DFT results

compound  symmetry  system  functional  remark  quadrupole coupling eQVzz/h of ⁹¹Zr [MHz]  net spin on the atom (in its Voronoi cell) [electrons]
monoclinic ZrO2  P2_1/c, No. 14  Ge atom occupying a Zr lattice site complexed with a Ga atom occupying a Zr lattice site, charge 0, spin 1/2, about C1 symmetry, nucleus: Zr with 7 O at 2.07 to 2.24 Å, 3.89 Å from the atom with the most spin  r²SCAN on HSE06 geometries  a lower, rearranged state exists  -31.1  0.000